Computed values

In2Ga2AlAs5 (space group I-4m2, #119) by DFT-r2SCAN -> direction-averaged hole mass mh (harmonic mean) 0.117 m_e, polycrystalline shear modulus in the Voigt-Reuss-Hill approximation 38.09 GPa, E_Hill 95.99 GPa, stiffness matrix element C11 125.2 GPa, stiffness matrix element C12 25.19 GPa